Compound, Symmetry, Functional, Remark, C11 [GPa], C12 [GPa], C13 [GPa], C33 [GPa], C44 [GPa]
SrHg₂As₂, R-3m, DFT (PBEsol), doubtful: the cell is unstable against strain in DFT, 101.4, 34.64, -0.28, 16.98, -19.94